At the DFT (PBEsol) level, a (1 0 0)-oriented surface of tetragonal Ge2LaRu2 (I4/mmm, no. 139) (film thickness 4.3 Å) shows a workfunction of 4.2 eV.
At the HSE06 hybrid DFT level, a (11-20)-oriented surface of rhombohedral Al5AsP3Sb (R3m, no. 160) (film thickness 8.0 Å) shows a ⟨dNN⟩ of 2.385 Å, a separation of the film's two opposite outermost atomic planes of 7.332 Å and a shortest interatomic distance of 2.316 Å.
According to N12-SX, a film, in (111) orientation, of Br6Cs2Mn (ca. 12 Å thick, in the ordered crystal's own setting) has a calculated band gap of 2.0 eV.
At the r2SCAN+rVV10 level, trigonal GaIO6Pb (P312, no. 149) shows a ΔEf of -1.2 eV per atom.